Computed values

NaAgAlBS4 in C2 by r2SCAN → average volume per atom 19.2 Å³ per atom